Computed values

When the (101) BaGeNi surface (#62) (Ba-terminated, with BaGe beneath) is calculated with r²SCAN, the tensile surface stress τ averaged over in-plane directions is 0.6 N/m.

We ran r²SCAN on a self-trapped electron in tetragonal SrTiO3 (I4/mcm) (remark: By its imaginary polar vibration the perfect crystal would distort at 0 K, and these numbers are for the undistorted form; no self-trapped carrier was found) and found that its self-trapping energy is 0.00 eV.

We ran r²SCAN+rVV10 with HSE06 band edges on a F dopant on a Se site in Cd2HgSe3 (#9) (lattice site 4a (0.37 0.42 0.12), growth environment most favourable for its incorporation) and found that its formation energy at the VBM for charge state +1 is 0.23 eV, its formation energy at the VBM for charge state 0 is 1.16 eV and its formation energy at the VBM for charge state -1 is 2.31 eV.

We ran r²SCAN+rVV10 with HSE06 band edges on a C dopant on a Sb site in AuNa2Sb (#63) (remark: further charges may be stable) and found that its E(+/0) - E_VBM is 0.20 eV and its E_CBM - E(+/0) is 0.46 eV.

When the (001) ordered Ta0.5Nb2.5C2 surface (#12) (terminated by half a plane of Nb, with Nb and C beneath) is calculated with r²SCAN, the outward relaxation of surface Nb atoms relative to the slab center is -0.22 Å.

We ran r²SCAN with HSE06 band edges on a Ga monovacancy in GaInO3 II and found that its E(0/-) - E_VBM is 1.64 eV, its E_CBM - E(0/-) is 1.64 eV, its E(-/2-) - E_VBM is 1.87 eV, its E_CBM - E(-/2-) is 1.41 eV, its E(2-/3-) - E_VBM is 2.26 eV and its E_CBM - E(2-/3-) is 1.02 eV.

We ran r²SCAN on As in dilute solid solution in tetragonal Ge3Nb5 (remark: it replaces Ge) and found that its ΔH_sol at saturation is 0.05 eV and its solute misfit volume is -0.6 Å³ per solute atom.

We ran r²SCAN+rVV10 on the (101) chalcopyrite silver aluminium telluride surface (Te-terminated, with Al beneath, from the bulk band edges) and found that its ionization energy is 5.43 eV.

When the (10-11) hexagonal GaMnPt surface (terminated by half a plane of Mn, with Ga beneath) is calculated with r²SCAN, the WF is 4.34 eV.

When the (010) BeCdTe2 surface (#26) (Te-terminated, with Be beneath, from the bulk band edges) is calculated with HSE, the E_vac − E_CBM is 3.29 eV.

We ran r²SCAN on the (001) surface of Ca2In9Ga (P4/mmm) (ending in InGa over 2 In) and found that its WF is 4.12 eV.

When the (10-10) CsO8S2V surface (#147) (O-terminated, with SO beneath) is calculated with r²SCAN+U, the surface energy per unit area is 0.38 J m⁻².

When VTe2 (vanadium(IV) telluride) (#160) is calculated with r²SCAN+rVV10, the E_exf is 21.7 meV Å⁻², the exfoliation energy is 82 meV per atom and the monolayer ionization energy is 5.32 eV.

When the (001) Al4Y5 surface (#12) (Y-terminated, with Al beneath) is calculated with r²SCAN, the WF is 2.66 eV.

When an In dopant on a Sn site in SnNb2O6 (tin niobate) (#15) (defect formation energy minimized over growth conditions) is calculated with r²SCAN with HSE06 band edges, the formation energy at the VBM for charge state +1 is 0.02 eV, the formation energy at the VBM for charge state 0 is 1.01 eV and the formation energy at the VBM for charge state -1 is 2.35 eV.

We ran r²SCAN on the (001) surface plane of Sn2P2S6 (tin hypothiodiphosphate) (#14) (S-terminated, with Sn beneath) and found that its calculated electronic band gap of the surface is 2.02 eV.

We ran r²SCAN+rVV10 with HSE06 band edges on a Ga monovacancy in defect chalcopyrite zinc gallium telluride (2b lattice site, (x, y, z) = (0, 0, 0.5), growth limit where this defect forms most easily) and found that its formation energy at the VBM for charge state +2 is 1.88 eV, its formation energy at the VBM for charge state -2 is 3.18 eV and its formation energy at the VBM for charge state -3 is 4.40 eV.

When the (010) surface of LaP5 (P21/m) (ending in 2 P over P, from the bulk band edges) is calculated with HSE, the E_vac − E_CBM is 4.50 eV.

When FeO6PtSr2 (#14) is calculated with r²SCAN+U, the magnetic moment is 0.60 μB/atom.

When a Li dopant on a Mg site in rock-salt magnesia (defect formation energy minimized over growth conditions) is calculated with r²SCAN with HSE06 band edges (remark: further charges may be stable), the ΔHf (EF = E_VBM + Eg/2) is -0.78 eV.

We ran HSE on the (110) surface of Sr5In2P6 (Pbam) (ending in half a plane of Sr over P, from the bulk band edges) and found that its E_vac − E_CBM is 1.89 eV.

When a Gd dopant on a Cd site in CdSe (cadmium(II) selenide) (#186) (2a site at (0, 0, 0)) is calculated with r²SCAN+rVV10 with HSE06 band edges (remark: 4f levels left out), the E(+/0) - E_VBM is 1.54 eV and the E_CBM - E(+/0) is 0.02 eV.

When a random alloy of GdV0.75Ti0.25O3 (Pnma) is calculated with r²SCAN+U, the volume is 11.6 Å³/atom.

When the (51-1) AgMg8Zn2 surface (#12) (Zn-terminated, with 2 Mg beneath) is calculated with r²SCAN, the tensile surface stress τ averaged over in-plane directions is 0.7 N/m.

We ran r²SCAN with HSE06 band edges on a Th antisite on the Na site in K3NaO6Th2 (#15) and found that its number of unpaired electrons (q = +3) is 0.00, its number of unpaired electrons (q = +2) is 1, its number of unpaired electrons (q = +1) is 2, its number of unpaired electrons (q = 0) is 3 and its number of unpaired electrons (q = -1) is 2.

We ran HSE on the (001) AsBiN surface (#8) (N-terminated, with N beneath, from the bulk band edges) and found that its E_vac − E_CBM is 3.22 eV.

We ran r²SCAN on the (10-10) InNiTh surface (#189) (terminated by half a plane of InNiTh, with In beneath) and found that its tensile surface stress τ averaged over in-plane directions is 1.6 N/m.

When the (110) fcc elemental iron surface (#225) (Fe-terminated, with Fe beneath) is calculated with r²SCAN, the tensile surface stress τ averaged over in-plane directions is 2.3 N/m.

When the (0001) O12TeY6 surface (#148) (terminated by 3 O, with 3 O and 3 Y beneath, from the bulk band edges) is calculated with HSE, the E_vac − E_CBM is 2.49 eV.

We ran r²SCAN with HSE06 band edges on Ta on Li's site in Li5TaO5 (C2/m) (site 4i at 0.29 0 0.15) and found that its free-to-bound emission linewidth at 300 K (hole capture in charge state +3) is 0.73 eV.

We ran r²SCAN+rVV10 on a chemically disordered alloy of GexZn1−xTe (x = 0.756) (#160) (remark: The semilocal gap was 0.06 eV narrower at other k-points than at the end members' valleys, so the gap is too wide by about that) and found that its ΔE_mix is 5.9 meV per atom, its interaction parameter of mixing Ω_mix is 0.064 eV per shared site, its density is 5.99 g cm⁻³ and its excess volume relative to Vegard's law is -1.7 %.

We ran r²SCAN on the (20-1) Ba2O21Ta6Te2 surface (#12) (terminated by half a plane of O, with O beneath) and found that its surface energy per unit area is 0.88 J m⁻².